compound	symmetry	system	method	result
LaSb5O12	R-3m	at 300 K	r2SCAN	lattice thermal conductivity 5.3 W/m-K; isotopically pure κ$_{ph}$ 5.3 W/m-K; lattice contribution to the thermal conductivity with 100 nm grains 3.3 W/m-K; phonon thermal diffusivity 2.4 mm²/s; isochoric heat capacity Cv 2.22 MJ/(m³ K); anharmonic phonon line width in % of frequency (heat-capacity-weighted average) 1.5
TlIO$_4$	#88	at 300 K	r2SCAN	lattice thermal conductivity along the a axis 0.70 W/m-K; phonon thermal conductivity along b 0.70 W/m-K; lattice thermal conductivity along the c axis 0.64 W/m-K
SrCaGaGeN	#11	at 600 K	r2SCAN	lattice thermal conductivity along the a axis 1.8 W/m-K; phonon thermal conductivity along b 2.4 W/m-K; lattice thermal conductivity along the c axis 1.2 W/m-K
SbSBr	#62	at 300 K	r2SCAN+rVV10	lattice thermal conductivity along the a axis 0.53 W/m-K; phonon thermal conductivity along b 2.8 W/m-K; lattice thermal conductivity along the c axis 0.65 W/m-K
YbPO4	I41/a	at 600 K	r2SCAN	lattice thermal conductivity along the a axis 3.8 W/m-K; phonon thermal conductivity along b 3.8 W/m-K; lattice thermal conductivity along the c axis 2.6 W/m-K
Ni$_2$ScSbO$_6$	#146	at 300 K	r2SCAN+U	lattice thermal conductivity 14 W/m-K; isotopically pure κ$_{ph}$ 14 W/m-K; lattice contribution to the thermal conductivity with 100 nm grains 7.2 W/m-K; phonon thermal diffusivity 4.9 mm²/s; isochoric heat capacity Cv 2.89 MJ/(m³ K); anharmonic phonon line width in % of frequency (heat-capacity-weighted average) 1.3
CmTeCl	P4/nmm	at 600 K	r2SCAN+rVV10	lattice thermal conductivity along the a axis 1.9 W/m-K; phonon thermal conductivity along b 1.9 W/m-K; lattice thermal conductivity along the c axis 1.2 W/m-K
LiEuP4O12	C2/c	at 300 K	r2SCAN	lattice thermal conductivity along the a axis 2.9 W/m-K; phonon thermal conductivity along b 2.5 W/m-K; lattice thermal conductivity along the c axis 2.3 W/m-K
ordered Hf$_{0.5}$Zr$_{0.5}$S$_2$	#12	at 300 K	r2SCAN+rVV10	lattice thermal conductivity along the a axis 1.7 W/m-K; phonon thermal conductivity along b 13 W/m-K; lattice thermal conductivity along the c axis 11 W/m-K
Sr$_2$TcO$_4$	#139	at 600 K	r2SCAN	lattice thermal conductivity 3.0 W/m-K; isotopically pure κ$_{ph}$ 3.0 W/m-K; lattice contribution to the thermal conductivity with 100 nm grains 2.5 W/m-K; phonon thermal diffusivity 1.1 mm²/s; isochoric heat capacity Cv 2.80 MJ/(m³ K); anharmonic phonon line width in % of frequency (heat-capacity-weighted average) 6.3
Sr2TiO(PO4)2	Cc	at 600 K	r2SCAN	lattice thermal conductivity along the a axis 1.8 W/m-K; phonon thermal conductivity along b 1.2 W/m-K; lattice thermal conductivity along the c axis 1.6 W/m-K
FeAsP	#14	at 300 K	r2SCAN	lattice thermal conductivity along the a axis 26 W/m-K; phonon thermal conductivity along b 35 W/m-K; lattice thermal conductivity along the c axis 34 W/m-K